Mo2NbO6 (P4_2/mnm) by r2SCAN → volumetric mass density 6.11 g/cm3, energy relative to the most stable decomposition products 54 meV atom⁻¹, cohesive energy Ec 6.16 eV per atom